DFT results

1. Al7RhRu6 in P4/mmm, no. 123: DFT-LDA density of states within about 0.4 eV of the Fermi level 0.674 states/eV per atom
2. Ge3C in Imm2, no. 44: AM05 (remark: doubtful: it includes the strain energy of another functional's geometry) formation energy 0.67 eV/atom
3. BiMnNa in P4/nmm, no. 129, neutral Bi vacancy, 24-atom cell: mBEEF (remark: doubtful) net spin moment of the cell 0.178 μB, largest spin moment on one atom 4.117 μB
4. Ir6Al2B, (111) film, about 9 Å thick (on the ordered crystal's own axes), with Cd for the outermost Al: HSE calculated band gap 0.00 eV
5. PtCaAs in P-6m2, no. 187, neutral Ca vacancy (site 2 of 2), 36-atom cell: r2SCAN+SOC (remark: doubtful) density of states within about 0.4 eV of the Fermi level 0.494 states/eV per atom
6. PdAu2Zn6 in C2/m, (100) surface, 12.5 Å film: DFT-LDA (remark: doubtful: it includes the strain energy of another functional's geometry) surface energy 1.89 J/m2
7. Mg3Ge2 in P43212, (100) surface, 8.0 Å film: r²SCAN (remark: doubtful) work function 3.83 eV
8. Ta2V2CrRh in Pm: r²SCAN density 11.72 g/cm³, mean distance to the nearest neighbour 2.628 Å, mean distance from V to its 8 nearest neighbours 2.653 Å, mean distance from Ta to its 8 nearest neighbours 2.701 Å
9. AlAu8 in C2/m, no. 12, (100) surface plane, 17.6 Å film: vdW-DF3-opt2 work function 5.17 eV
10. PdAuIn in R-3m: SevenNet-0 (machine-learned potential) lowest optical phonon at the zone centre (negative if imaginary) 47.07 cm⁻¹
11. W4Ti3 in R-3m, no. 166, (0001) surface plane, 6.3 Å film: BEEF-vdW surface energy 3.30 J/m2
12. tetragonal RuSrO3 in I4/mcm, no. 140, In substituting for Sr, 1 in 8: HISS net spin moment of the cell 15 μB, largest spin moment on one atom 1.269 μB
13. La4SrTe5 in I4/mmm, no. 139: AM05 calculated band gap 0.00 eV
14. Al2MgB6, (10-10)-oriented slab, about 14 Å thick ({11-20} on the underlying hexagonal axes), with In for the outermost Al: GGA-PBEsol work function 4.18 eV
15. Rh2W in I41/amd, no. 141, (001) surface plane, 22.9 Å film: DFT-LDA work function 5.26 eV
16. GaSn12Ge17C6 in Cm, no. 8: r2SCAN-L density of states within about 0.4 eV of the Fermi level 0.097 states/eV per atom
17. β1-Cu3Al in Fm-3m, V substituting for Cu (next to 4 Al and 4 Cu), 1 in 24: PET-OMat-S (machine-learned potential) substitution energy 0.95 eV
18. Co2TiSc in Fm-3m, no. 225, (110) surface plane, 8.5 Å film: r²SCAN (remark: doubtful) net magnetic moment 0.12 μB/atom
19. GaCuY2 in Fm-3m, no. 225, (110) surface plane, 7.4 Å film: mBEEF density of states within about 0.2 eV of the Fermi level 0.657 states/eV per atom
20. Sc3NiAl5 in P-62m: r²SCAN lattice constant a 6.690 Å, lattice constant c 4.077 Å, density 3.452 g/cm³, mean distance to the nearest neighbour 2.631 Å, shortest distance between two atoms 2.562 Å
21. Sn5Ag in Cmmm, no. 65: GGA-PBEsol (remark: doubtful: it relaxed to a cell whose proportions differ from the given one's by over 8%) formation energy 0.03 eV/atom
22. Ga3Mo in P42/mnm, no. 136, neutral Ga vacancy (3-fold site), 32-atom cell, Ga-rich: HSE (remark: doubtful: it includes the strain energy of another functional's geometry) formation energy 2.99 eV
23. MoW6 in Fmmm, no. 69, (001) surface plane, 15.6 Å film: HSE calculated band gap 0.00 eV
24. MgLa2CBi in P4/mmm, In substituting for Mg, 1 in 6: r²SCAN substitution energy 0.47 eV
25. Pd3Te2 in Ibam, (010) surface, 16.4 Å film: GGA-PBEsol work function 4.56 eV
26. Sc2SbS in R3m, no. 160, neutral Sc vacancy (site 2 of 2), 28-atom cell, from the pure elements: HSE (remark: doubtful: it includes the strain energy of another functional's geometry) formation energy 2.34 eV
27. GaInTeS in Pm, no. 6: TASK mean electron effective mass 0.23 m_e
28. Rb2TcF6 in P-3m1, neutral Li interstitial, 27-atom cell, from the pure elements: r²SCAN formation energy -2.41 eV
29. Sn2Ti4CP in P-3m1, no. 164, Si substituting for C, 1 in 4: r²SCAN lattice constant a 3.346 Å, lattice constant c 13.99 Å, mean distance from the doped site to its 6 nearest neighbours 2.406 Å, change in volume per atom 3.488 %
30. HMnCl3 in P-1, no. 2: DFT-LDA (remark: not the ground state) net magnetic moment 1.00 μB/atom
31. Sn2Ni9W in P4/mmm, no. 123: r²SCAN lattice constant a 3.659 Å, lattice constant c 10.98 Å
32. Pd3S2 in R32, (10-11) surface, 4.4 Å film: HSE (remark: doubtful: it includes the strain energy of another functional's geometry) surface energy 0.50 J/m2